First-principles data

compound  space group  case  functional  remark  substitution energy [eV]
La3Co2Sn7  P2/m  substitutional Pt on the Co site (Pt_Co), on 1 of 4 sublattice sites  vdW-DF-cx  doubtful: it includes the strain energy of another functional's geometry  -1.0
HfSHBr  -  substitutional Ta on the Hf site (Ta_Hf) in a sheet, on 1 of 9 sublattice sites  DFT (LDA)  doubtful: it includes the strain energy of another functional's geometry  3.1